DFT results

Ag2Cu3Al2 (P3m1) / PBEsol / density of electronic states g(E) within roughly 0.4 eV on either side of the Fermi level 0.242 states/eV per atom
Ti<sub>2</sub>ZrHfN<sub>4</sub> (R-3m, no. 166), W atom occupying a Hf lattice site, 1 in 4 / HSE06 / density of electronic states g(E) within roughly 0.4 eV on either side of the Fermi level 0.310 states/eV per atom
Sn<sub>2</sub>La<sub>6</sub>NO (Fm-3m, no. 225), Bi atom occupying a Sn lattice site, 1 in 8 / PBEsol / density of electronic states g(E) within roughly 0.4 eV on either side of the Fermi level 0.801 states/eV per atom
L12 AgPt<sub>3</sub> (Pm-3m, no. 221), As atom occupying an Ag lattice site, 1 in 8 / HSE06 / density of electronic states g(E) within roughly 0.4 eV on either side of the Fermi level 0.632 states/eV per atom
CaMgAu2 (P4/mmm), neutral Mg-on-Ca antisite, 32-atom cell / optB88-vdW / density of electronic states g(E) within roughly 0.4 eV on either side of the Fermi level 0.374 states/eV per atom
TiPdGe (P-62m), Pb substituting for Pd, 1 in 9 / PBEsol / density of electronic states g(E) within roughly 0.4 eV on either side of the Fermi level 0.712 states/eV per atom
Mg<sub>9</sub>Ca<sub>2</sub>Ba (C2/m, no. 12), Cu atom occupying a Mg lattice site (site 2 of 3), 1 in 27 / HSE06 / density of electronic states g(E) within roughly 0.4 eV on either side of the Fermi level 0.531 states/eV per atom
ordered AlP<sub>0.5</sub>As<sub>0.5</sub> (C2/m, no. 12), neutral Al monovacancy (next to 2 Al, 2 As and 4 P), 32-atom cell / OFR2 (remark: doubtful) / density of electronic states g(E) within roughly 0.4 eV on either side of the Fermi level 0.341 states/eV per atom
D019 Co<sub>3</sub>Mo (P6<sub>3</sub>/mmc, no. 194), Al atom occupying a Mo lattice site, 1 in 6 / HISS / density of electronic states g(E) within roughly 0.4 eV on either side of the Fermi level 0.296 states/eV per atom / spin polarisation in the vicinity of the Fermi level 7.25 % / total spin magnetic moment of the cell 39.09 Bohr magnetons / maximum local spin moment 2.315 Bohr magnetons
CaRh2Ge2 (I4/mmm), neutral Ca vacancy, 25-atom cell / r²SCAN+SOC / density of electronic states g(E) within roughly 0.4 eV on either side of the Fermi level 0.339 states/eV per atom
Rh5PdSe8 (I-4m2) / PBEsol / density of electronic states g(E) within roughly 0.4 eV on either side of the Fermi level 0.530 states/eV per atom
PdPtAuZn (I4/mmm) / HSE03+SOC / density of electronic states g(E) within roughly 0.4 eV on either side of the Fermi level 0.272 states/eV per atom
NiRuY<sub>2</sub> (P4/mmm, no. 123) / r2SCAN / density of electronic states g(E) within roughly 0.4 eV on either side of the Fermi level 0.445 states/eV per atom
Cu<sub>4</sub>AuU (F-43m, no. 216) / HSE06 (remark: not the ground state; doubtful: the cells may be in different spin or electronic states, so their differences needn't come from the stated change) / density of electronic states g(E) within roughly 0.4 eV on either side of the Fermi level 0.737 states/eV per atom / spin polarisation in the vicinity of the Fermi level 52.39 % / maximum local spin moment 1.789 Bohr magnetons
Cu<sub>2</sub>Pt<sub>9</sub>Ta (P4/mmm, no. 123), Mo atom occupying a Ta lattice site, 1 in 4 / r2SCAN / density of electronic states g(E) within roughly 0.4 eV on either side of the Fermi level 0.842 states/eV per atom
SrZn5 (P6/mmm), Pd substituting for Zn (6-fold site), 1 in 30 / HSE06 / density of electronic states g(E) within roughly 0.4 eV on either side of the Fermi level 0.346 states/eV per atom
NpOSe (P4/nmm, no. 129), neutral Se monovacancy, 24-atom cell / SCAN+rVV10 (remark: doubtful) / density of electronic states g(E) within roughly 0.4 eV on either side of the Fermi level 1.889 states/eV per atom / spin polarisation in the vicinity of the Fermi level 99.99 %
Mg6LaCu2 (P4/mmm) / r²SCAN+rVV10 (remark: doubtful: the k-mesh, or the interpolation on it, may be too coarse) / density of electronic states g(E) within roughly 0.4 eV on either side of the Fermi level 0.530 states/eV per atom
4H-NbSe2 (P-6m2), W substituting for Nb (site 3 of 3), 1 in 12 / HSE06+D3(BJ) / density of electronic states g(E) within roughly 0.4 eV on either side of the Fermi level 0.568 states/eV per atom
Ba2AuZn3 (Fmmm) / HSE12s / density of electronic states g(E) within roughly 0.4 eV on either side of the Fermi level 0.617 states/eV per atom
VW<sub>3</sub>S<sub>4</sub>Te<sub>4</sub> (P3m1, no. 156) / r²SCAN+D3(BJ) (remark: doubtful) / density of electronic states g(E) within roughly 0.4 eV on either side of the Fermi level 0.166 states/eV per atom
GaZr<sub>4</sub>PN<sub>2</sub> (P-6m2, no. 187), neutral interstitial P, 32-atom cell / HSE06 / density of electronic states g(E) within roughly 0.4 eV on either side of the Fermi level 0.254 states/eV per atom
GaAl<sub>11</sub>Ag<sub>6</sub>Pd<sub>6</sub>La<sub>6</sub> (Cmm2, no. 35) / r²SCAN+D3(BJ) / density of electronic states g(E) within roughly 0.4 eV on either side of the Fermi level 0.604 states/eV per atom
Mg2PtPd (Cmmm), neutral Mg vacancy, 32-atom cell / HSE06 / density of electronic states g(E) within roughly 0.4 eV on either side of the Fermi level 0.196 states/eV per atom
Al<sub>4</sub>Mg<sub>8</sub>Ca (C2/m, no. 12), neutral antisite Mg on the Al sublattice, 26-atom cell / HSE06 / density of electronic states g(E) within roughly 0.4 eV on either side of the Fermi level 0.341 states/eV per atom
cubic perovskite FeSrO<sub>3</sub> (Pm-3m, no. 221), Cd atom occupying a Fe lattice site, 1 in 7 / PBEsol / density of electronic states g(E) within roughly 0.4 eV on either side of the Fermi level 0.221 states/eV per atom / spin polarisation in the vicinity of the Fermi level -39.02 % / total spin magnetic moment of the cell 20.14 Bohr magnetons / maximum local spin moment 2.535 Bohr magnetons
Sn<sub>3</sub>Cu<sub>2</sub>Au (P-3m1, no. 164), neutral Sn monovacancy (site 1 of 3), 36-atom cell / HSE06 / density of electronic states g(E) within roughly 0.4 eV on either side of the Fermi level 0.304 states/eV per atom
PtZrSi<sub>2</sub> (P2<sub>1</sub>/m, no. 11) / vdW-DF2 / density of electronic states g(E) within roughly 0.4 eV on either side of the Fermi level 0.258 states/eV per atom
Pd<sub>6</sub>Y<sub>2</sub>B (P4/mmm, no. 123), neutral Pd monovacancy (12-fold site), 36-atom cell / HSE06 / density of electronic states g(E) within roughly 0.4 eV on either side of the Fermi level 0.276 states/eV per atom
TaZr<sub>2</sub>HfSe<sub>8</sub> (P2/m, no. 10), Sb atom occupying a Se lattice site (site 3 of 4), 1 in 16 / rVV10 / density of electronic states g(E) within roughly 0.4 eV on either side of the Fermi level 0.304 states/eV per atom
Ni5Sb2 (P-1), Sn substituting for Sb (10-fold site), 1 in 8 / HSE12 / density of electronic states g(E) within roughly 0.4 eV on either side of the Fermi level 0.379 states/eV per atom
Pt3Te8 (R-3), neutral Pt vacancy, 33-atom cell / PBEsol / density of electronic states g(E) within roughly 0.4 eV on either side of the Fermi level 0.494 states/eV per atom